- trigonal AlBa4Ga3H4Si4 [P3m1]: hybrid DFT (HSE06) calculated minimum direct energy gap 1.467 eV